DFT results

| compound | symmetry | case | method | result |
|---|---|---|---|---|
| ordered Cs0.5Li0.5Zn6Al | Amm2 | - | r2SCAN+rVV10 | fractional area of the dominant set of symmetry-equivalent faces on the Wulff polyhedron 46 %; elongation of the Wulff shape 1.02; ECS sphericity 0.84; formation energy of a 5 nm nanoparticle 0.065 eV/atom |
| La6Th2O8Te5 | I4/mmm | face: (1 0 4) | r2SCAN meta-GGA | fractional area of the dominant set of symmetry-equivalent faces on the Wulff polyhedron 85 %; equilibrium morphology flatness 10.56; elongation of the Wulff shape 1 |